* the reaction W(OH)* → W* + OH* on Si-terminated tetragonal WSi2(112): harmonic transition-state theory on optB88-vdW//rev-vdW-DF2 (remark: the same calculation in rev-vdW-DF2 missed its lab check on barriers) log₁₀ of the forward rate constant k$_f$ (s⁻¹) at 200 °C -6.0, log₁₀ of the forward rate constant k$_f$ (s⁻¹) at 300 °C -2.8, log₁₀ of the forward rate constant k$_f$ (s⁻¹) at 400 °C -0.6, lg(k$_{rev}$/s⁻¹) at 300 °C, site-normalised, unit coverages 3.0
* the reaction cyclo[C(CCH2)CHCH(O)CHCH]* + O* → cyclo[C(CCH)CHCH(O)CHCH]* + OH* on Ru(10-11): harmonic transition-state theory on rev-vdW-DF2 (remark: this method missed its lab check on barriers) log10 of the forward rate constant in site⁻¹ s⁻¹ at 200 °C and unit coverages -0.7, log10 of the forward rate constant in site⁻¹ s⁻¹ at 300 °C and unit coverages 1.7, log10 of the forward rate constant in site⁻¹ s⁻¹ at 400 °C and unit coverages 3.3, lg(k$_{rev}$/s⁻¹) at 300 °C, site-normalised, unit coverages 3.1
* reaction of adsorbed cyclo[C(C)CHCHCHCH] with adsorbed O to adsorbed cyclo[C(C)CCHCHCH] and OH on Ir(211): harmonic transition-state theory on rev-vdW-DF2 (remark: this method missed its lab check on barriers; the barrier may be too low, as DFT didn't follow the whole path) log10 of the forward rate constant in site⁻¹ s⁻¹ at 200 °C and unit coverages -2.9, log10 of the forward rate constant in site⁻¹ s⁻¹ at 300 °C and unit coverages -0.1, log10 of the forward rate constant in site⁻¹ s⁻¹ at 400 °C and unit coverages 1.8, lg(k$_{rev}$/s⁻¹) at 300 °C, site-normalised, unit coverages 2.1
* the reaction Rh(CH2CHCH2)2* + O* → Rh(CH2CHCH2)(CH2CHCH)* + OH* on Rh(111): harmonic transition-state theory on optB88-vdW//rev-vdW-DF2 (remark: the same calculation in rev-vdW-DF2 missed its lab check on barriers) log10 of the forward rate constant in site⁻¹ s⁻¹ at 200 °C and unit coverages -1.8, log10 of the forward rate constant in site⁻¹ s⁻¹ at 300 °C and unit coverages 0.8, log10 of the forward rate constant in site⁻¹ s⁻¹ at 400 °C and unit coverages 2.6, lg(k$_{rev}$/s⁻¹) at 300 °C, site-normalised, unit coverages -0.6
* bond scission of adsorbed CH$_3$NH that gives CH$_3$N* and H* on nickel (111): harmonic transition-state theory on rev-vdW-DF2 (remark: this method missed its lab check on barriers) log₁₀ of the forward rate constant k$_f$ (s⁻¹) at 200 °C 8.9, log₁₀ of the forward rate constant k$_f$ (s⁻¹) at 300 °C 9.7, log₁₀ of the forward rate constant k$_f$ (s⁻¹) at 400 °C 10.3, lg(k$_{rev}$/s⁻¹) at 300 °C, site-normalised, unit coverages 3.7
* the reaction HCl* → Cl* + H* on Mo(110) precovered with 10.7 O per nm², 1.12 nm² cell: harmonic transition-state theory on RPBE//rev-vdW-DF2 (remark: an adsorbed state may be short-lived; the layer has a lower arrangement that the search missed; the saddle is mainly another motion than the bond's breaking) log₁₀ of the forward rate constant k$_f$ (s⁻¹) at 200 °C 8.4, log₁₀ of the forward rate constant k$_f$ (s⁻¹) at 300 °C 9.2, log₁₀ of the forward rate constant k$_f$ (s⁻¹) at 400 °C 9.7
* cyclo[CH(SiI$_2$)CHCHCHCH]* → cyclo[CH(SiI)CHCHCHCH]* + I* on Si-terminated IrSi(011) (b < a < c): harmonic transition-state theory on optB88-vdW//rev-vdW-DF2 (remark: the same calculation in rev-vdW-DF2 missed its lab check on barriers) log₁₀ of the forward rate constant k$_f$ (s⁻¹) at 200 °C 11.2, log₁₀ of the forward rate constant k$_f$ (s⁻¹) at 300 °C 11.5, log₁₀ of the forward rate constant k$_f$ (s⁻¹) at 400 °C 11.6, lg(k$_{rev}$/s⁻¹) at 300 °C, site-normalised, unit coverages 11.6
* reaction N2* → 2 N* on Ni/Si-terminated NiSi(010) (axes b < a < c): harmonic transition-state theory on r²SCAN+rVV10//rev-vdW-DF2 (remark: the same calculation in rev-vdW-DF2 missed its lab check on barriers; a much lower path may exist) log₁₀ of the forward rate constant k$_f$ (s⁻¹) at 200 °C -4.6, log₁₀ of the forward rate constant k$_f$ (s⁻¹) at 300 °C -1.8, log₁₀ of the forward rate constant k$_f$ (s⁻¹) at 400 °C 0.2, lg(k$_{rev}$/s⁻¹) at 300 °C, site-normalised, unit coverages -18.0, base-10 logarithm of the reactive sticking coefficient at 300 °C -13.8
* reaction Al(N(CH3)2)2(Cp)* → Al(N(CH3)2)2* + (Cp)* on Al-terminated RuAl(100): harmonic transition-state theory on optB88-vdW//rev-vdW-DF2 (remark: the same calculation in rev-vdW-DF2 missed its lab check on barriers) log₁₀ of the forward rate constant k$_f$ (s⁻¹) at 200 °C 9.3, log₁₀ of the forward rate constant k$_f$ (s⁻¹) at 300 °C 10.2, log₁₀ of the forward rate constant k$_f$ (s⁻¹) at 400 °C 10.8, lg(k$_{rev}$/s⁻¹) at 300 °C, site-normalised, unit coverages 9.7, base-10 logarithm of the reactive sticking coefficient at 300 °C 0.0
* elementary step *MoOCl$_2$ → *MoCl$_2$ + *O on tetragonal-phase MoSi$_2$(110) with mixed Mo/Si termination: harmonic transition-state theory on optB88-vdW//rev-vdW-DF2 (remark: the same calculation in rev-vdW-DF2 missed its lab check on barriers) log₁₀ of the forward rate constant k$_f$ (s⁻¹) at 200 °C 4.9, log₁₀ of the forward rate constant k$_f$ (s⁻¹) at 300 °C 6.4, log₁₀ of the forward rate constant k$_f$ (s⁻¹) at 400 °C 7.5, lg(k$_{rev}$/s⁻¹) at 300 °C, site-normalised, unit coverages 7.5
* Ta(NH)Br$_2$* dissociation into TaBr$_2$* + NH* on the nitrogen-terminated (10$\bar{1}$1) surface of ε-TaN: harmonic transition-state theory on optB88-vdW//rev-vdW-DF2 (remark: the same calculation in rev-vdW-DF2 missed its lab check on barriers; the saddle has no imaginary mode on a rigid slab) log₁₀ of the forward rate constant k$_f$ (s⁻¹) at 200 °C 1.1, log₁₀ of the forward rate constant k$_f$ (s⁻¹) at 300 °C 3.1, log₁₀ of the forward rate constant k$_f$ (s⁻¹) at 400 °C 4.4, lg(k$_{rev}$/s⁻¹) at 300 °C, site-normalised, unit coverages 7.9
* CH$_3$CCHCCH$_3$(a) → CH$_3$CCHCCH$_2$(a) + H(a) on CoSi(100)-Co/Si: harmonic transition-state theory on optB88-vdW//rev-vdW-DF2 (remark: the same calculation in rev-vdW-DF2 missed its lab check on barriers) log₁₀ of the forward rate constant k$_f$ (s⁻¹) at 200 °C 10.6, log₁₀ of the forward rate constant k$_f$ (s⁻¹) at 300 °C 11.1, log₁₀ of the forward rate constant k$_f$ (s⁻¹) at 400 °C 11.6, lg(k$_{rev}$/s⁻¹) at 300 °C, site-normalised, unit coverages 9.6
* CH$_3$CH_ads → CH$_3$C_ads + H_ads on silicon-terminated CoSi$_2$(111): harmonic transition-state theory on optB88-vdW//rev-vdW-DF2 (remark: the same calculation in rev-vdW-DF2 missed its lab check on barriers) log₁₀ of the forward rate constant k$_f$ (s⁻¹) at 200 °C -0.3, log₁₀ of the forward rate constant k$_f$ (s⁻¹) at 300 °C 2.2, log₁₀ of the forward rate constant k$_f$ (s⁻¹) at 400 °C 3.9, lg(k$_{rev}$/s⁻¹) at 300 °C, site-normalised, unit coverages 6.8
* surface reaction CH$_3$C(ads) → CH$_3$(ads) + C(ads) on Ni-terminated δ-Ni$_2$Si(100) (indexed with b < a < c): harmonic transition-state theory on optB88-vdW//rev-vdW-DF2 (remark: the same calculation in rev-vdW-DF2 missed its lab check on barriers) log₁₀ of the forward rate constant k$_f$ (s⁻¹) at 200 °C 0.4, log₁₀ of the forward rate constant k$_f$ (s⁻¹) at 300 °C 2.8, log₁₀ of the forward rate constant k$_f$ (s⁻¹) at 400 °C 4.4, lg(k$_{rev}$/s⁻¹) at 300 °C, site-normalised, unit coverages 8.8
* reaction NH* + O* → OH* + N* on Si-terminated C49-TiSi2(021) (axes a < c < b): harmonic transition-state theory on rev-vdW-DF2 (remark: this method missed its lab check on barriers; the barrier may be too low, as DFT didn't follow the whole path) log10 of the forward rate constant in site⁻¹ s⁻¹ at 200 °C and unit coverages 2.0, log10 of the forward rate constant in site⁻¹ s⁻¹ at 300 °C and unit coverages 4.0, log10 of the forward rate constant in site⁻¹ s⁻¹ at 400 °C and unit coverages 5.3, lg(k$_{rev}$/s⁻¹) at 300 °C, site-normalised, unit coverages 6.6
* CH$_3$I(a) → CH$_3$(a) + I(a) on CoAl(110)-Al/Co: harmonic transition-state theory on optB88-vdW//rev-vdW-DF2 (remark: the same calculation in rev-vdW-DF2 missed its lab check on barriers; the program warned about an electronic state) log₁₀ of the forward rate constant k$_f$ (s⁻¹) at 200 °C 8.8, log₁₀ of the forward rate constant k$_f$ (s⁻¹) at 300 °C 9.6, log₁₀ of the forward rate constant k$_f$ (s⁻¹) at 400 °C 10.1, lg(k$_{rev}$/s⁻¹) at 300 °C, site-normalised, unit coverages -4.1, base-10 logarithm of the reactive sticking coefficient at 300 °C 0.0